Computed values

PET-OMat-S (machine-learned potential) predicts that the neutral Se vacancy (site 2 of 4) in rubidium chromium tin selenide RbCrSnSe4 (Pm) (28-atom cell, from the pure elements) (remark: doubtful: the cells may differ in a second way, such as a distortion that only some of them made, so their differences needn't come from the stated change) has a ΔEf of 1.3 eV. GGA-PBEsol gives intermetallic CrRh4CuGa2 (P4/mmm) an electronic density of states near the Fermi level (within about 0.4 eV) of 0.678 states/eV per atom and a maximum spin magnetic moment on a single atom of 2.337 μB. r2SCAN+SOC predicts that a (010)-oriented ordered Mg0.4Cd0.4Zn0.2S surface (Cm) (8.0 Å film) (remark: doubtful: it includes the strain energy of another functional's geometry) has an E_surf of 0.5 J m⁻². SG4 gives Si at the Ga position (next to 12 Ga) in intermetallic HfGa7 (Fm-3m) (1 in 28) (remark: doubtful: it includes the strain energy of another functional's geometry) an energy of substitution of 0.5 eV. GGA-PBEsol predicts that the barium cobalt boride BaCo2B2 (I4/mmm) has a lowest optical phonon frequency at Γ (imaginary shown as negative) of 97.37 cm^-1. HSEsol gives a two-dimensional structure of Ge2O3 an electron affinity of 1.7 eV. r²SCAN gives a (110)-oriented Zr2AsN surface (P4/mmm) (10.1 Å film) an E_surf of -0.3 J m⁻². r2SCAN+rVV10 gives a (110)-oriented intermetallic Co2Pd2Ni3 surface (Imm2) (10.4 Å film) a magnetic moment per atom of 1.0 μB/atom. DFT-LDA gives a (001)-oriented Zr4CuSe4S4 surface (F-43m) (5.2 Å film) (remark: doubtful: it includes the strain energy of another functional's geometry) an E_surf of 0.6 J m⁻². PET-OMat-S (machine-learned potential) gives Hf at the Ta position (3-fold site) in tantalum niobium nitride Ta2NbN3 (P-6) (1 in 12) an energy of substitution of -0.5 eV. optPBE-vdW predicts that intermetallic CoPtCu4 (P-3m1) has a magnetic moment per atom of 0.2 μB/atom. r²SCAN gives Cd at the In position (next to 1 P and 3 Sb) in In3Ga3PSb5 (Cm) (1 in 9) an energy of substitution of 0.5 eV. HSE predicts that the (100) surface of RbCuO2 (Cmcm) (12.1 Å film) has an E_surf of 0.2 J m⁻². HSE gives a neutral P-on-B antisite (site 1 of 4) in B4P3As (P3m1) (32-atom cell, from the pure elements) (remark: doubtful: it includes the strain energy of another functional's geometry) a ΔEf of 3.7 eV. GGA-PBEsol gives a (11-20) slab of sodium strontium oxide Na2SrO2 (P-3m1) (11.2 Å film) an E_surf of 0.9 J m⁻². GGA-PBEsol predicts that Ge at the Al position in intermetallic BaMgPdAl (R3m) (1 in 8) has an electronic density of states near the Fermi level (within about 0.4 eV) of 0.737 states/eV per atom.